DFT results

DFT (r2SCAN) predicts that N1 Sn1 Ti2 Zr1 (Cmcm, orthorhombic) has an incompressibility of 140 GPa.
DFT (r2SCAN) gives Rb2AuI4 (P4/mmm) an incompressibility of 9 GPa.